First-principles data

crystal	system	functional	remark	computed majority-channel Nb d gap-level centroid, E − E_VBM [eV]	computed minimum energy of the spin-majority Nb d level in the band gap, measured from the valence band maximum [eV]	computed maximum energy of the majority-spin Nb d-derived gap states above the VBM [eV]	occupation of the Nb d level in the gap, majority spin [%]	share on Nb of the majority-spin Nb d level in the gap [%]
MgZnO2 (Pmc21) with Nb on 6.25% of the Mg sites (1.3×10²¹ cm⁻³)	ordered alloy, periodic array of neutral dopants, at the undoped r2SCAN lattice, no spin-orbit coupling	TASK on r2SCAN geometries	not checked against measurements	3.33	3.32	3.34	100	80